First-principles data

MnRhTe, (110) surface slab, approximately 11 Å thick, indexed in the ordered unit cell, with Cd on the outermost Mn sites by DFT-PBEsol => magnetic moment per atom 0.75 μ_B/atom
tetragonal Pt₅Pd(110) surface (#123), 3.9 Å thick film by DFT (LDA) (remark: doubtful: it includes the strain energy of another functional's geometry) => surface energy σ 2.63 J m⁻²
rock-salt lead telluride(110) surface (#225), 9.1 Å thick film by DFT (r2SCAN) => conduction band minimum below the vacuum level 3.72 eV [experiment: PbTe (cubic, Fm-3m): electron affinity = 4.6 eV (298 K)]
orthorhombic HfCoSi (#62), molybdenum atom occupying a cobalt lattice site, sublattice concentration 1/8 by optB88-vdW => average DOS within approximately ±0.4 eV of the Fermi level 0.678 states/eV per atom
ZnInAlTe4 (I-4), Zr substituting for In, 1 in 5 by hybrid DFT (HSE06) => calculated largest gap near EF 1.132 eV, calculated energy of the lowest unoccupied state relative to the highest occupied state 0.947 eV, total spin moment ms of the cell 1 μ_B, largest on-site spin moment 0.603 μ_B
VFeIrRh (I-4m2), neutral Ir vacancy, 32-atom cell, from the pure elements by DFT-PBEsol (remark: doubtful) => defect formation energy 3.10 eV
monoclinic SnGe₂SiSe₈ (#3), aluminum atom occupying a germanium lattice site (site 2 of 2), sublattice concentration 1/8 by hybrid DFT (HSE06) (remark: doubtful: the k-mesh, or the interpolation on it, may be too coarse) => calculated largest gap near EF 2.284 eV
Ti2WMn3 (P4/mmm), neutral Mn vacancy (8-fold site), 24-atom cell by PBEsol+DMFT => highest long-lived on-site d-electron moment in the paramagnetic (PM) phase 1.004 μ_B, maximum instantaneous local moment of a d shell 2.186 μ_B
trigonal AlSnO₃(101̄1) surface (#162), 10.8 Å thick film by hybrid DFT (HSE06) => mean distance to the closest neighbouring atom 1.865 angstrom, film thickness t from the outermost nuclear positions 9.999 angstrom, minimum interatomic distance 1.774 angstrom
rhombohedral scandium(III) telluride (Sc₂Te₃) (#167), (0001) slab, 9.9 Å thick film by DFT (r2SCAN) => surface energy σ 0.05 J m⁻²
trigonal In₅Ga₃Se₅S₃ (#156), neutral vacancy on the indium sublattice (site 4 of 5), cell size N_atoms = 48 by r2SCAN+D3(BJ) (remark: doubtful: the moment doesn't fit the electron count, so bands are partly filled on this k-mesh) => total spin moment ms of the cell 0.875 μ_B, largest on-site spin moment 0.090 μ_B
trigonal BaSbAs (#156) by DFT (r2SCAN) => lattice parameter a 4.859 angstrom, c 4.815 angstrom
tetragonal Zr₂CuAuIn₂ (#115) by DFT (LDA) => calculated electronic band gap 0.00 eV
tetragonal Sr₂CuGaO₃S(100) surface (#129), 5.8 Å thick film by DFT (r2SCAN) => E_vac − E_VBM 3.02 eV
ZrTiGe2O8 (Cm), neutral O vacancy (site 8 of 8), 36-atom cell, from the pure elements by DFT-PBEsol => defect formation energy 5.36 eV
tetragonal Rh₂AgZn₃(110) surface (#123), 8.6 Å thick film by DFT-PBEsol => E_vac − EF 4.76 eV